DFT results

Crystal	Space group	Case	Functional	Remark	Result	observed
boehmite (HAlO$_2$)	Cmc2$_1$	-	mBJ	doubtful	directional harmonic mean hole mass ⟨1/m$_h$*⟩⁻¹ 1.380 m_0	-
ZnCdSi$_2$O$_6$	R3	+1% uniaxial strain along [1-100]	PBEsol	doubtful	directional harmonic mean hole mass ⟨1/m$_h$*⟩⁻¹ 2.049 m_0	-
La2ScAlO6	R-3	-	LDA	doubtful	directional harmonic mean hole mass ⟨1/m$_h$*⟩⁻¹ 1.017 m_0	-
SnSi$_4$C$_5$	R3m	+1.6% uniaxial strain along [0001]	PBEsol	-	directional harmonic mean hole mass ⟨1/m$_h$*⟩⁻¹ 0.567 m_0	-
ZnBe$_3$O$_4$	Amm2	+2.25% uniaxial strain along [010], other dimensions held	PBE	-	directional harmonic mean hole mass ⟨1/m$_h$*⟩⁻¹ 1.317 m_0; energy relative to the unstrained structure 3.341 meV atom⁻¹; σ (uniaxial, tension positive) 5.819 GPa	-
wurtzite ZnO	P63mc	-	LDA	-	directional harmonic mean hole mass ⟨1/m$_h$*⟩⁻¹ 0.454 m_0; G$_{VRH}$ 43.55 GPa; VRH-averaged elastic modulus E 119.9 GPa; C11 223.2 GPa; C12 139.1 GPa	hole mass 0.59 m_e (wurtzite), shear modulus 45.5 GPa (single crystal, 298 K), Young's modulus 124 GPa (wurtzite, Voigt average from measured single-crystal stiffnesses), C11 209.7 GPa (zincite, single crystal, 298 K), C12 121.1 GPa (single crystal)
S	P3121	-	PBE+D3(BJ)	-	directional harmonic mean hole mass ⟨1/m$_h$*⟩⁻¹ 0.797 m_0; G$_{VRH}$ 9.32 GPa; VRH-averaged elastic modulus E 23.45 GPa; C11 14.09 GPa; C12 4.95 GPa	S (Fddd): Young's modulus 19.5 GPa; S (orthorhombic, Fddd): shear modulus 5.3 GPa (single crystal, 298 K, isotropic average)
In$_2$ScYN$_4$	P2/m	-	PBEsol	doubtful	directional harmonic mean hole mass ⟨1/m$_h$*⟩⁻¹ 0.414 m_0	-
AlIn$_3$Ga$_2$N$_6$	Amm2	-	PBEsol	-	directional harmonic mean hole mass ⟨1/m$_h$*⟩⁻¹ 0.508 m_0	-
NbTa$_3$N$_4$O$_4$	Cm	-1% biaxial strain in the (100) plane	PBEsol	-	directional harmonic mean hole mass ⟨1/m$_h$*⟩⁻¹ 1.112 m_0	-
cubic BAs	F$\bar{4}$3m	-	GFN1-xTB (tight binding)	-	directional harmonic mean hole mass ⟨1/m$_h$*⟩⁻¹ 0.203 m_0	-
Ge$_2$SiN$_4$	R3m	-	r2SCAN	-	directional harmonic mean hole mass ⟨1/m$_h$*⟩⁻¹ 0.693 m_0	-
TiZrO$_4$	P$\bar{4}$2$_1$m	-	PBEsol	-	directional harmonic mean hole mass ⟨1/m$_h$*⟩⁻¹ 2.517 m_0	-
La2O2Se	P-3m1	+1% uniaxial strain along [0001]	TPSS	-	directional harmonic mean hole mass ⟨1/m$_h$*⟩⁻¹ 0.927 m_0	-
cubic perovskite CdRbF$_3$	-	+0.75% shear strain between [001] and [110]	PBEsol	doubtful	directional harmonic mean hole mass ⟨1/m$_h$*⟩⁻¹ 1.017 m_0	-
BaSrZrGeO6	F-43m	on the lattice of BaSrZrSnO6	r2SCAN	doubtful	directional harmonic mean hole mass ⟨1/m$_h$*⟩⁻¹ 1.282 m_0	-
monoclinic HfO$_2$	-	-	PBE	doubtful	directional harmonic mean hole mass ⟨1/m$_h$*⟩⁻¹ 2.491 m_0	-
Mo$_3$WS$_4$Se$_4$	P3m1	-2% biaxial strain in the (0001) plane	PBE+D3(BJ)	-	directional harmonic mean hole mass ⟨1/m$_h$*⟩⁻¹ 1.152 m_0; energy relative to the unstrained structure 12.64 meV atom⁻¹; mean in-plane normal stress in the tension-positive convention -5.497 GPa	-
Zr$_2$SrBa$_3$O$_8$	Amm2	-	r2SCAN	doubtful	directional harmonic mean hole mass ⟨1/m$_h$*⟩⁻¹ 1.988 m_0	-
TiSiO$_4$	Cmmm	-	AM05	-	directional harmonic mean hole mass ⟨1/m$_h$*⟩⁻¹ 1.742 m_0	-
SnTiPbSrO$_6$	P4mm	on the lattice of BaSrTiSnO6	revTPSS	doubtful	directional harmonic mean hole mass ⟨1/m$_h$*⟩⁻¹ 1.443 m_0	-
rock-salt MgTe	-	-	PBEsol	-	directional harmonic mean hole mass ⟨1/m$_h$*⟩⁻¹ 0.436 m_0; G$_{VRH}$ 33.16 GPa; VRH-averaged elastic modulus E 81.58 GPa; ν (Hill average) 0.230; speed of sound (longitudinal, polycrystalline) 4.395 km/s; transverse wave speed c$_T$ in a polycrystalline solid 2.602 km/s	-
Si2As2O	Cmc21	on the lattice of Si2P2O	PBEsol	-	directional harmonic mean hole mass ⟨1/m$_h$*⟩⁻¹ 0.423 m_0	-
Ti$_3$N$_2$O$_3$	Cmc2$_1$	+2.4% biaxial strain in the (001) plane, other dimensions held	SCAN	-	directional harmonic mean hole mass ⟨1/m$_h$*⟩⁻¹ 1.770 m_0	-